Task: estimate the r2SCAN+rVV10 result for an O atom (bonded to S) of intact adsorbed SO2 on 1 ML H(fcc)/Ru(0001) (at a coverage of 0.99/nm²) (remark: a bond of the surface opens).
Answer: d(O–S) 1.45 angstrom and height above the topmost non-hydrogen atom of the adsorbate-free surface 3.1 angstrom

Q: What does rev-vdW-DF2//r2SCAN+rVV10 give for the reaction N-H* + BCl3 → N-BCl2* + HCl (first ligand exchange) on AlN(10-10) passivated with one NH2 group per top-layer Al and one H atom per top-layer N (computational cell spanning 0.93 nm^2) (remark: r2SCAN+rVV10 missed its lab check on barriers; the path ends above the lowest product, and the step's own rise may be far lower)?
A: The overall E_a (max. rise from any state to a later state, incl. desorption) is 1.23 eV.